First-principles data

Task: estimate the r2SCAN+rVV10 result for the reaction Mo(CO)6 → Mo(CO)5* + CO* at a full inhibitor layer of 1,3-dimethylimidazol-2-ylidene (bound by IMe → C5H7N2* + ½ H2; 3.4 per nm²) on clean (100)-oriented TiN surface (1.78 nm² cell) (remark: not checked against measurements; an unconfirmed saddle; its electronic state is in doubt).
Answer: ETS − E(separated reactants) -0.34 eV and shift of the transition-state energy by the inhibitor, inhibited less uninhibited surface, each at its best site 0.74 eV

Task: estimate the rev-vdW-DF2//r2SCAN+rVV10 result for the reaction [C2H6N]* + MoCl5 → Cl* + [C2H6N]MoCl4 at a full inhibitor layer of (dimethylamino)trimethylsilane (bound by SiMe3(NMe2) + F* → C2H6N* + SiC3H9F; 2.5 per nm²) on amorphous HfO2 with 6.7 F per nm² (1.19 nm² cell) (remark: not checked against measurements; an unconfirmed saddle; one patch of a glass that a learned potential made; the slab has a lower form).
Answer: ETS − E(separated reactants) 0.08 eV and activation energy from the adsorbed state 0.87 eV